Computed values

Task: estimate the MACE-MPA-0 (machine-learned potential) result for Cd5HgTe6 in C2.
Answer: G_VRH 12.22 GPa, E_VRH 32.70 GPa, Poisson's ratio (Voigt–Reuss–Hill average) 0.338, polycrystalline longitudinal elastic wave velocity v_l 2.948 km/s, transverse wave speed c_T in a polycrystalline solid 1.459 km/s and θ_D from elastic constants 146.6 K

Task: estimate the r2SCAN meta-GGA result for Cs3K2LiBi2 in R-3m.
Answer: G_VRH 6.46 GPa, E_VRH 16.31 GPa, elastic stiffness coefficient c11 24.50 GPa, elastic stiffness coefficient c12 7.72 GPa, elastic stiffness coefficient c13 2.36 GPa and elastic stiffness coefficient c33 29.34 GPa

Q: What does PET-OMat-S (machine-learned potential) give for V4Al5 in I4/mmm?
A: The G_VRH is 55.60 GPa, the E_VRH is 145.9 GPa, the elastic stiffness coefficient c11 is 230.9 GPa, the elastic stiffness coefficient c12 is 55.68 GPa, the elastic stiffness coefficient c13 is 104.3 GPa and the elastic stiffness coefficient c33 is 175.5 GPa.

Q: What does DFT (PBEsol) give for Sr3Ca3HfO8 in C2/m?
A: The G_VRH is 63.54 GPa, the E_VRH is 157.3 GPa, the ω_max(Γ) of the simulation cell is 591.9 cm⁻¹, the ΔE_mix vs. Fm-3m Sr6HfO8 and Fm-3m Ca6HfO8 is 29.02 meV/atom, the Poisson's ratio (Voigt–Reuss–Hill average) is 0.238 and the polycrystalline longitudinal elastic wave velocity v_l is 6.167 km/s.

Q: What does PET-OMAD-S+D3(BJ) (machine-learned potential) give for Sn2SSe3 in P2/m (remark: doubtful: it relaxed to a cell whose proportions differ from the given one's by over 8%)?
A: The G_VRH is 21.38 GPa, the E_VRH is 55.21 GPa and the Poisson's ratio (Voigt–Reuss–Hill average) is 0.291.

Q: What does PET-OMat-S (machine-learned potential) give for InGa2AsSb2 in Imm2?
A: The G_VRH is 26.26 GPa, the E_VRH is 66.05 GPa, the Poisson's ratio (Voigt–Reuss–Hill average) is 0.257 and the Vickers hardness predicted by an empirical model is 3.966 GPa.

Q: What does PET-OMAD-S (machine-learned potential) give for PdCu2Au2 in C2/m?
A: The G_VRH is 38.30 GPa, the E_VRH is 106.8 GPa, the ω_max(Γ) of the simulation cell is 190.1 cm⁻¹, the ΔE_mix vs. I4/m PdCu4 and I4/m PdAu4 is -12.69 meV/atom, the Poisson's ratio (Voigt–Reuss–Hill average) is 0.394 and the polycrystalline longitudinal elastic wave velocity v_l is 3.873 km/s.

Q: What does PET-MAD-S 1.6+D3(BJ) (machine-learned potential) give for HgZnSTe in Cm?
A: The G_VRH is 17.20 GPa, the E_VRH is 46.58 GPa, the ω_max(Γ) of the simulation cell is 261.3 cm⁻¹, the Poisson's ratio (Voigt–Reuss–Hill average) is 0.354, the polycrystalline longitudinal elastic wave velocity v_l is 3.379 km/s and the transverse wave speed c_T in a polycrystalline solid is 1.607 km/s.